Simulation summary

At the r2SCAN level, an O atom (bonded to 1 Ga and 3 Zn; 3.15 Å from the defect) at interstitial H (charge -1; as a hydroxyl; nearest metals Zn at 2.5 Å, Zn at 2.5 Å, Zn at 2.6 Å, Zn at 2.8 Å and Zn at 3.0 Å) in amorphous 1:3:6 indium-gallium-zinc oxide (remark: not checked against measurements; a learned potential made the glass; it may ionize in a larger cell; metals trap two of the electrons, and in HSE06 such forms are almost never as stable as charge +1; without the cell's charged background, about 0.2 eV higher per unit of positive charge; with the core hole its sign may differ) shows an O 1s binding energy shift in the initial-state approximation, relative to the O mean in the pristine film of 0.06 eV and an initial-state O 1s core-level shift (CLS) from the same atom's binding energy in the pristine structure of -0.04 eV.
According to rev-vdW-DF2//r2SCAN+rVV10, the reaction RuO4 → RuO4* (in which the surface's Si-N bond parts) at a full inhibitor layer of trichloro(propyl)silane (bound by Si(nPr)Cl3 + H* → SiC3H7Cl2* + HCl; 2.6 per nm²) on amorphous Si₃N₄ with 4.3×10¹⁴ cm⁻² NH₂ and 4.3×10¹⁴ cm⁻² NH (1.16 nm² periodic slab model) (remark: not checked against measurements; from a constrained structure, not a true saddle; its edge-sharing tetrahedra may be unusually reactive; its electronic state is in doubt; one patch of a glass that a learned potential made; the slab has a lower form) has a transition-state energy relative to the separated reactants of 3.71 eV, an energy barrier with respect to the adsorbed state of 4.06 eV and a change in transition-state energy due to the inhibitor (inhibited − uninhibited, most favorable site on each) of 3.38 eV.
According to PBE0-D3(BJ)//ωB97X-D3(BJ), the gas-phase dissociation GeF4(OMe2) → GeF4 + Me2O (remark: not checked against measurements) has a bond cleavage energy at 0 K of 0.40 eV.
According to optB88-vdW//r2SCAN+rVV10, (ethylcyclopentadienyl)(pyrrolyl)ruthenium adsorbed on a full inhibitor layer of bis(dimethylamino)dimethylsilane (bound by SiMe2(NMe2)2 → SiC6H17N2* + ½ H2; 1.9 per nm²), less one molecule per cell, on bare Ru(0001) (1.57 nm² cell) (remark: not checked against measurements) has a molecular E_ads, negative for exothermic adsorption of -1.57 eV.
According to LDA on r2SCAN+rVV10 geometries, a slab model of the orthorhombic Pca21 ZrO₂ (101) surface (free-standing, 8 cation layers) (polar c axis, 37 Å² surface cell with 1 H₂O adsorbed per face and 1 H⁺ moved from the P+ face to the P− face) (remark: not checked against measurements) has an E_surf (mean of both faces, relative to the crystal and free H2O at 0 K) of 0.89 J/m2, a total energy referenced to the bulk monoclinic (P21/c) crystal and isolated H₂O molecules at T = 0 K of 297.1 meV per cation, an E(parent bulk) − E(monoclinic P21/c bulk) of 40.1 meV per cation and an E_ads(H₂O) per cell vs. the bare slab (negative = favourable) of -5.251 eV.
At the ωB97X-D3(BJ) level, the gas-phase ligand exchange WOCl4 + SiH(CH3)3 → WH(O)Cl3 + SiCl(CH3)3 shows a change in entropy from reactants to products at 298 K and 1 bar of 17.2 J/(mol K) and a ΔZPE of reaction of 0.7 kJ/mol.
According to B2GP-PLYP-D3(BJ)//ωB97X-D3(BJ), the gas-phase dissociation BH2(tBu) → BH2 + tBu (remark: not checked against measurements) has a bond cleavage energy at 0 K of 3.97 eV.
At the transition-state theory on r2SCAN+rVV10 level, the reaction MoO2Cl2 → MoO2Cl2* (between the inhibitors) at a full inhibitor layer of pyridine (bound by pyridine → C5H4N* + H*; 3.8 per nm²) on clean (001) surface of C54-TiSi₂ (1.57 nm² supercell, gas pressure 10 Pa) (remark: not checked against measurements; a lower path may exist; from a constrained structure, not a true saddle; the adsorbed precursor is ionized, so this holds only at about one per cell; the product can fall back, so it assumes a further step that takes 1 s; the slab has a lower form; the top may be a constrained point on the way into the layer; with estimated vibrations) shows a log10 of net reaction events per site per second at 250 °C, disregarding competing reactions of 4.2, a log10 of net reaction events per site per second at 400 °C, disregarding competing reactions of 1.6 and a log10 of net reaction events per site per second at 550 °C, disregarding competing reactions of -1.2.
At the r2SCAN+rVV10 level, Lu-doped layered hexagonal GaN (4.17% of cation sites, layers held flat) (relaxed lattice parameters and positions (zero stress), one Ga₄₆Lu₂N₄₈ SQS, no configurational averaging) (remark: not checked against measurements) shows an energy relative to the wurtzite phase of 454.3 meV per formula unit.
According to r2SCAN, an O atom (bonded to 1 In, 1 Ga and 1 Zn; to 2 In, 1 Ga and 1 Zn without the defect; 3.40 Å from the defect) at interstitial H (charge -1; as H on metal; nearest metals In at 1.9 Å, In at 1.9 Å, Zn at 2.9 Å, Ga at 3.1 Å and Zn at 3.7 Å) in amorphous InGaZnO4 (cooled at 270 K/ps) (remark: not checked against measurements; a learned potential made the glass; usually not the lowest form at this charge; without the cell's charged background, about 0.2 eV higher per unit of positive charge; with the core hole its sign may differ) has an O 1s binding energy shift in the initial-state approximation, relative to the O mean in the pristine film of -0.10 eV and an initial-state O 1s core-level shift (CLS) from the same atom's binding energy in the pristine structure of -0.25 eV.
At the ωB97M-V//ωB97X-D3(BJ) level, the gas-phase ion-pair formation e⁻ + Zn(CH2SiMe3)Cl → ZnCl⁻ + CH2SiMe3⁺ (rearranged) + e⁻ (remark: not checked against measurements) shows a thermochemical onset at 0 K of 7.44 eV.
According to r2SCAN + SOC, SrPtIn₄ (space group Cmcm, #63) (r2SCAN cell and atomic positions, with b > c > a) has a ballistic-limit conductance per cross-sectional area, current crossing the (111) plane of 0.440 ×10¹⁵ S/m².
According to RPBE + Boltzmann transport, C15 Al₂Sc (remark: the same calculation in r2SCAN missed its lab check) has a ρph(295 K) of 19.0 uOhm cm, a ρph(373 K) of 24.8 uOhm cm and a ρph(673 K) of 45.2 uOhm cm.
At the r2SCAN ΔSCF on r2SCAN+rVV10 geometries level, an O atom (in C2F3O2; bonded to C; accepting 2 H bonds from O) of the adsorbed product of the step OH* + CF3COOH → O2CCF3* + H2O on hydroxylated MgO(111) surface with 13.1 bridging OH groups per nm² (surface concentration Γ = 1.09 nm⁻²) (remark: not checked against measurements; the product may have lower forms) shows an initial-state contribution to the O 1s core-level shift relative to O bonded to C in gas-phase CF₃COOH of -2.56 eV.
At the ωB97M-V//ωB97X-D3(BJ) level, gaseous Bi(vinyl)2 (name: divinylbismuth) shows an energy change of the cation on relaxation from the neutral geometry of -0.06 eV and an E(anion//anion) − E(anion//neutral) of -0.07 eV.
At the ωB97M-V//ωB97X-D3(BJ) level, gaseous SiCl2I⁺ (cation of: dichloroiodosilyl radical) shows a spin multiplicity of the ground state of 1.
At the HSE06 level, the vacancy–H complex (v_N–Hᵢ) in 2H-aluminum nitride (lowest-energy configuration for each charge state) (remark: not checked against measurements) shows a thermodynamic transition level ε(0/-1) relative to the valence band maximum at a hydrostatic volumetric strain of -1.5% of 4.793 eV, a thermodynamic transition level ε(0/-1) relative to the valence band maximum at a hydrostatic volumetric strain of +1.5% of 4.751 eV, a (0/-1) charge transition level above the VBM at -2% biaxial strain in the (001) plane of 4.847 eV, a (0/-1) charge transition level above the VBM at +2% biaxial strain in the (001) plane of 4.606 eV, a defect level E(0/-1) − Ev in the most stable orientation, uniaxially stressed along [100] to -1% strain of 4.779 eV and a defect level E(0/-1) − Ev in the most stable orientation, uniaxially stressed along [100] to +1% strain of 4.729 eV.
At the r2SCAN level, an O atom (neighbours Ga at 1.89 Å (which has 5 O), Ga at 1.93 Å (5 O), In at 2.05 Å (4 O); 3.0 Å from the defect) at an O vacancy holding two H (charge 0; as two H on metals; the missing O was bonded to 1 In and 2 Ga; nearest metals Ga at 1.9 Å, In at 2.4 Å, In at 3.1 Å, Ga at 3.3 Å and Ga at 3.4 Å) in amorphous In-Ga mixed oxide with a molar In-to-Ga ratio of 1:2 (remark: not checked against measurements; a learned potential made the glass; includes a lasting rearrangement of the glass; with the core hole its sign may differ) shows an O 1s binding energy shift in the initial-state approximation, relative to the O mean in the pristine film of -0.71 eV and an initial-state O 1s core-level shift (CLS) from the same atom's binding energy in the pristine structure of -0.73 eV.
According to rev-vdW-DF2, the decomposition of adsorbed Ta(NH₃)Cl₃ to adsorbed Ta(NH₃)Cl₂ and adsorbed Cl on the nitrogen-terminated (101̄1) face of ε-TaN (remark: this method puts whole depositions too far uphill) has a ΔrE for separately adsorbed species of -0.50 eV.
According to LDA, polar orthorhombic (Pca21) Hf₀.₅Zr₀.₅O₂ with Ti on 12.5% of the cation sites (stress-free boundary conditions, one quasirandom Hf₁₄Zr₁₄Ti₄O₆₄ simulation cell, whole-cell polarization switching that swaps polar and spacer layers) (remark: not checked against measurements; another path to the same state is lower) has a ferroelectric switching barrier of 103.5 meV per formula unit.
According to ωB97M-V//PBE0-D3(BJ), the gas-phase reaction InMe2(SiH3) → InMe2 + SiH3 (remark: not checked against measurements) has a bond dissociation enthalpy at 298 K of 264.9 kJ/mol, a reaction Gibbs energy, ΔrG, at T = 298 K and p = 1 bar of 223 kJ/mol, a reaction Gibbs energy, ΔrG, at T = 500 K and p = 1 bar of 194 kJ/mol and a reaction Gibbs energy, ΔrG, at T = 700 K and p = 1 bar of 164 kJ/mol.
According to BEEF-vdW on rescaled rev-vdW-DF2 geometries, Al/Ir-terminated IrAl(110) with one outermost Al atom replaced by F (off-site relaxation of F) (remark: the same calculation in rev-vdW-DF2 missed its lab check on pure metals) has a ΔE for host + HF(g) → host with F replacing one Al + ½ H₂(g) + Al(s) of 2.19 eV and a seg. energy (ref. like site at depth 4.4 Å, negative favors this site) of -3.49 eV.
According to r2SCAN+rVV10, the (001) surface of non-polar orthorhombic (Pbcn) Hf0.5Zr0.5O2 (with water at a chemical potential of -1.5 eV from a free molecule's energy at 0 K, lowest termination found) (remark: this method missed its lab check) has a surface energy of 1.49 J/m².
At the RPBE//rev-vdW-DF2 level, Nb₄N₅ (space group I4/m, #87) (remark: not checked against measurements) shows a ΔfH at T = 298 K, harmonic, referenced to Nb(s) + N₂(g) at p(N₂) = 1 bar of -0.870 eV per atom.
At the ωB97M-V/SMD//B3LYP-D4 level, the Si-N bond-breaking reaction in wet etching of silicon nitride by aqueous F⁻ (cluster model Si(NHSiH₃)(OH)₂-NHSiH₃) (extra explicit waters: 3, etchant: 1 M, mechanism: associative) (remark: this method missed its lab check) shows a reactant-complex free energy at 25 °C, referenced to the free reactants of 22.0 kJ/mol, a first transition-state free energy referenced to the reactants at infinite separation (silicon–fluorine bond formation, 25 °C) of 45.5 kJ/mol, a G_rel of the 1st intermediate (adduct, T = 25 °C, referenced to separated reactants) of 30.7 kJ/mol, a G(INT2, adduct) − G(separated reactants) at 25 °C of 59.0 kJ/mol, a G(TS3, Si-N breaking + H transfer) − G(separated reactants) at 25 °C of 64.8 kJ/mol and a Gibbs energy ΔG of the post-reactive complex relative to the reactants at infinite separation (25 °C) of 5.9 kJ/mol.
According to optB88-vdW//rev-vdW-DF2, the NbI₅* + SiCl₃* → NbI₄* + SiCl₃I* step on the (101̄2) surface of NbSi₂ with Si termination (remark: this method puts whole depositions too far uphill; the surface itself rearranges) has a ΔrE for separately adsorbed species of -0.03 eV.
According to harmonic transition-state theory on optB88-vdW//rev-vdW-DF2, the reaction Ru(CH3C(O)CC(CH3)O)(acac)2* → Ru(acac)2* + CH3C(O)CC(CH3)O* on Al-terminated RuAl(100) (acac: acetylacetonate) (remark: the same calculation in rev-vdW-DF2 missed its lab check on barriers) has a log10 of the site-normalized backward rate constant in s⁻¹ at unit coverages, 300 °C of -10.6.
According to transition-state theory on rev-vdW-DF2//r2SCAN+rVV10, the reaction MoO2Cl2 → MoO2Cl* + Cl* at a full inhibitor layer of hexafluoroacetylacetone (enol) (bound by Hhfac → C5HO2F6* + ½ H2; 2.8 per nm²) on bare TiN(100) (1.78 nm² cell, gas at 10 Pa) (remark: not checked against measurements; an unconfirmed saddle; its electronic state is in doubt; the product can fall back, so it assumes a further step that takes 1 s; with estimated vibrations) has a log10 of net reaction events per site per second at 250 °C, disregarding competing reactions of -21.0, a log10 of net reaction events per site per second at 400 °C, disregarding competing reactions of -19.5 and a log10 of net reaction events per site per second at 550 °C, disregarding competing reactions of -18.5.
According to B3LYP-D4/C-PCM, the second intermediate in the aqueous cleavage of the Si-Ge bond of Si(GeH3)(OH)2-GeH3 (a cluster model of SiGe) by H3PO4 (3 further explicit waters, etchant at 1 mol/L, associative path; at this point: with the bond broken and a new group on the center) has a Si–Ge(leaving group) distance of 4.256 angstrom.
At the B2GP-PLYP-D3(BJ)//ωB97X-D3(BJ) level, the gas-phase dissociative ionization e⁻ + La(SiH3)3 → La(SiH3)2 + SiH3⁺ + 2 e⁻ (remark: not checked against measurements) shows a thermochemical onset at 0 K of 10.38 eV.
At the rev-vdW-DF2 level, an ordered monolayer of the amine C4H11N (R-NH2 → RNH2*, R = butyl) on bare m-HfO₂(001) surface (remark: not checked against measurements; a small difference, which magnifies errors; at one density or more, includes a rearrangement of the surface) shows a ΔE per added molecule (2.53 → 3.79 molecules/nm², ΔE < 0 favorable) of -1.3 eV.
At the HSE06 on r2SCAN geometries level, an O atom (neighbours Ga at 1.80 Å (which has 4 O), Ga at 2.06 Å (6 O), In at 2.11 Å (5 O); 3.51 Å from the defect) at an O vacancy (charge 0; the missing O was bonded to 1 In, 1 Ga and 2 Zn; nearest metals Zn at 1.6 Å, Zn at 1.7 Å, In at 2.1 Å, Ga at 2.9 Å and Ga at 3.7 Å) in amorphous In-Ga-Zn oxide (In:Ga:Zn = 1:1:2) (remark: such values missed their lab check; a learned potential made the glass; includes a lasting rearrangement of the glass) shows a C_Q (e²qQ/h) of ¹⁷O of 4.42 MHz and a η (EFG) of 0.73.